Computed values

CdSnO2 (P4mm) (fixed SnZnO2 cell) was studied in mBJ, where its calculated band gap equals 1.2 eV.